DFT results

When the (001) surface of NiCu in C2/m (8.5 Å film) is calculated with DFT (PBEsol) (remark: doubtful), the spin polarization near the Fermi level is -48.56 %.